Crystal & Space group & System & Method & Remark & Result \\
\hline
monoclinic Al2 Ga1 In3 N6 & No. 12 & - & DFT (PBEsol) & doubtful & electron effective mass 0.30 electron masses \\
tetragonal Be1 Se1 & No. 136 & - & PBEsol on HSE06 bands with spin–orbit coupling & - & electron mobility at 300 K (mean over directions) 359.4 cm²/(V s); electron mobility at 300 K (in the basal plane) 375.1 cm²/(V s); electron mobility at 300 K (along c) 328.0 cm²/(V s); hole mobility at 300 K (mean over directions) 182.6 cm²/(V s); hole mobility at 300 K (in the basal plane) 211.5 cm²/(V s); hole mobility at 300 K (along c) 124.6 cm²/(V s) \\
orthorhombic B3 C1 Sc2 & No. 44 & - & HSE06 hybrid DFT & - & volume 9.4 Å³ per atom \\
tetragonal Mo2 P1 Si1 & No. 99 & - & r2SCAN meta-GGA & - & phonon-limited resistivity at 300 K 16.8 μΩ cm \\
hexagonal C2 Ga1 S1 Ti4 & No. 187 & - & MACE-MPA-0 (machine-learned potential) & - & elastic constant C44 114.4 GPa; Poisson's ratio (Hill average) 0.218; longitudinal speed of sound in a polycrystal 7.796 km/s; transverse speed of sound in a polycrystal 4.682 km/s; elastic Debye temperature 654.1 K \\
trigonal Ni1 Se2 & No. 164 & - & DFT-LDA & - & density of states within about 0.2 eV of the Fermi level 0.470 states/eV per atom; mean Fermi velocity 5.418 10⁵ m/s \\
tetragonal Ag1 Al2 Zr1 & No. 123 & - & DFT (PBEsol) & - & density of states within about 0.2 eV of the Fermi level 0.386 states/eV per atom; mean Fermi velocity 5.806 10⁵ m/s; shear modulus (Hill average) 64.63 GPa; Young's modulus (Hill average) 163.3 GPa; elastic constant C11 184.8 GPa; elastic constant C12 82.62 GPa \\
ZnGeO$_3$ ilmenite & - & (0001) in-plane biaxial strain of +1.2% & r2SCAN meta-GGA & - & static dielectric constant 15.0 \\